Calculated properties

## NaTaNi2Sb2 in I-42d
DFT-r2SCAN results
formation energy: -0.35 eV/atom